Simulation summary

[HSE06 hybrid DFT] ThRb2F6 [P-62m], H_i: transition level above valence band (+1/-1) = 6.07 eV, transition level below conduction band (+1/-1) = 2.66 eV
[HSE06 hybrid DFT] SnAlSbO6 [P-31c], Mn_Sn (remark: further charges may be stable): transition level above valence band (+1/0) = 0.13 eV, transition level below conduction band (+1/0) = 3.44 eV, transition level above valence band (0/-1) = 1.72 eV, transition level below conduction band (0/-1) = 1.84 eV, transition level above valence band (-1/-2) = 3.05 eV, transition level below conduction band (-1/-2) = 0.51 eV